Formula	Symmetry	System	Functional	Remark	Result
the transition state of the gas-phase silylation TiF4 + SiH4 → Ti(SiH3)F3 + HF	-	singlet path	ωB97X-D3(BJ)	-	imaginary frequency ν‡ (absolute value) 787 1/cm; d(Ti–H) of the additional bond between the reactants 1.96 Å; bond order (Mayer) of the additional Ti···H bonding interaction between the reactants 0.17; net Hirshfeld charge on the first reactant moiety -0.12 e
Si(100)-(2×1) with one OH and one H coadsorbed on each dimer in a non-alternating arrangement along the row	-	C atom (in CH4O2S, which has no bond to the surface; bonded to 3 H and S) of reacted MeSO3H (split into CH4O2S (with no bond to the surface) and O (on Si)), adsorbate coverage of 0.85 per nm²	r2SCAN ΔSCF on r2SCAN+rVV10 geometries	not checked against measurements; other products may be lower	shift in carbon 1s binding energy from that of carbon bonded to 3 H and S in methanesulphonic acid vapour -2.49 eV; initial-state part of the C 1s shift (relative to C bonded to 3 H and S in gaseous MeSO3H) -1.06 eV; final-state (screening) part of the C 1s shift (relative to C bonded to 3 H and S in gaseous MeSO3H) -1.43 eV
F⁻-induced Si–C bond scission in SiF3–CH3 (low-k SiCOH cluster model) in aqueous solution	-	no further explicit waters, etchant at 1 mol/L, associative path	DLPNO-CCSD(T)/CBS//B3LYP-D4 plus ωB97M-V/SMD solvation	this method missed its lab check; the change with temperature is unreliable; rough, as its top isn't a saddle; B3LYP-D4 and ωB97M-V disagree, so the saddle may be misplaced; with so few waters the separated reactants lie too high, so the etchant seems too reactive	log10 of the per-bond transition state theory rate in s⁻¹ at 80 °C in 1 M etchant -21.6
Al2O3/Ge(001) interface	-	Ge atom (bonded to 2 O at 1.72 to 1.96 Å and 2 Ge at 2.56 to 2.58 Å; 0.1 Å into the Ge from the interface) in a stack	PBEsol ΔSCF on HSE06 geometries	atoms' shifts narrowly missed their lab check; one small model of the interface	core-level shift (CLS) of Ge 2p from its mean binding energy at interior sites of the germanium layer 0.80 eV; initial-state Ge 2p CLS (vs. Ge interior average) 0.27 eV; final-state screening component of the Ge 2p XPS shift from the mean line in the bulk-like region of the Ge 0.53 eV
TiAlN2	I41/amd	interstitial Zn, an ordered alloy	optB86b-vdW on r2SCAN geometries	not checked against measurements	solution energy of Zn relative to bulk Zn 9.33 eV
AlIn3As4	P-43m, cubic	C_As defect, ordered phase of the alloy	HSE06 + a hydrogenic model with r2SCAN's band mass	spin-orbit coupling matters here, and is left out; not checked against measurements	acceptor ionization energy (0/-) 0.04 eV; (0/-) CTL below the CBM 0.99 eV
GeHI2⁻ formation by electron attachment to gas-phase GeH2I2 with loss of a neutral hydrogen atom	-	-	CCSD(T)//ωB97X-D3(BJ)	not checked against measurements	thermochemical threshold at 0 K 0.03 eV
monoclinic (P21/c) HfO2 with Ba on 3.12% of the cation sites and compensating vacancies on 1.56% of the O sites	-	clamped to the polar phase's (001) plane at 0% biaxial strain, in its own lowest orientation, one quasi-random Hf31BaO63 cell	r2SCAN+rVV10	not checked against measurements	shortest axis of the pseudocubic unit cell 5.019 Å; intermediate pseudocubic lattice constant 5.253 Å; largest of the three pseudocubic cell lengths 5.254 Å
gas-phase dissociation SnMe2I2 → SnMe2I + I	-	-	ωB97M-V//ωB97X-D3(BJ)	not checked against measurements	0 K bond dissociation energy 2.74 eV
amorphous Si3N4 with 4.3 NH2 and 4.3 NH per nm²	-	dicarbonyl(methylcyclopentadienyl)(nitrosyl)molybdenum adsorbed on a full inhibitor layer of acetic acid (bound by AcOH + NH2* → C2H3O2* + NH3; 4.3 per nm²), 1.16 nm² cell	transition-state theory on HSE06-D3(BJ)//r2SCAN+rVV10	not checked against measurements; one patch of a glass that a learned potential made; the slab has a lower form; with estimated vibrations	molecular desorption activation energy from the local Arrhenius slope at 250 °C 0.76 eV; log10 of the first-order rate constant for molecular desorption in s⁻¹ at 150 °C 8.8; log10 of the first-order rate constant for molecular desorption in s⁻¹ at 250 °C 10.6; log10 of the first-order rate constant for molecular desorption in s⁻¹ at 350 °C 11.7
WC	P-6m2, hexagonal	vacancy-assisted Co migration, replacing tungsten, with a tungsten-site vacancy as its partner	optB86b-vdW on r2SCAN geometries	not checked against measurements	solute–vacancy binding energy (positive = attractive) 0.32 eV
HF(aq) + In(OH)2(NHIn(OH)2(H2O))(H2O)(aq) → In(OH)2(NH2)(H2O)(aq) + InF(OH)2(H2O)(aq)	-	non-ionized species at 1 mol·L⁻¹ in pure water, solvent not modeled explicitly	ωB97M-V/C-PCM//B3LYP-D4	checked against only a few measurements	reaction free energy at 25 °C -39.7 kJ/mol
B-substituted wurtzite GaN (4.17% cation-site substitution)	-	+3% biaxially strained (0001) film, disorder represented by a single Ga46B2N48 SQS, concerted polarization flip through the flat-layered hexagonal structure	r²SCAN	not checked against measurements	activation barrier for ferroelectric switching 418.6 meV per formula unit; reaction energy of polarization switching, E_final − E_initial, without dopant rearrangement 0.0 meV per formula unit
amorphous SiO2 film surface with an areal OH density of 4.1/nm²	-	reaction Ru(chd)(CO)3 → Ru(chd)(CO)2* + CO (Ru(chd)(CO)3 = tricarbonyl(1,3-cyclohexadiene)ruthenium) at a full inhibitor layer of bis(dimethylamino)dimethylsilane (bound by SiMe2(NMe2)2 + H* → SiC4H12N* + C2H7N; 2.1 per nm²), slab cell with a surface area of 1.45 nm²	r2SCAN+rVV10	one patch of a glass that a learned potential made; the slab has a lower form	interatomic distance between the reacting ruthenium and oxygen atoms at the transition state 2.90 Å; interatomic distance between the reacting ruthenium and carbon atoms at the transition state 3.07 Å
pristine anatase TiO2(101)	-	ordered monolayer of the thiol C8H18S (R-SH → RS* + H*, R = octyl, H* on a surface anion), coverage 5.17 molecules nm⁻², 2 per surface cell	r2SCAN+rVV10 on rev-vdW-DF2 geometries	this kind of calculation missed its lab check; such changes were mostly too negative; protons moved, so the layer isn't quite the equation's product	work function change upon coating (vacuum level shift, no band bending) -1.31 eV
bare TiN(100)	-	Si2Cl6 adsorbed, 1.16 nm² cell	transition-state theory on optB88-vdW//r2SCAN+rVV10	not checked against measurements; the adsorbed molecule has a nearly broken bond	molecular desorption activation energy from the local Arrhenius slope at 250 °C 3.00 eV; log10 of the first-order rate constant for molecular desorption in s⁻¹ at 150 °C -18.1; log10 of the first-order rate constant for molecular desorption in s⁻¹ at 250 °C -11.2; log10 of the first-order rate constant for molecular desorption in s⁻¹ at 350 °C -6.6; log10 of the first-order rate constant for molecular desorption in s⁻¹ at 450 °C -3.2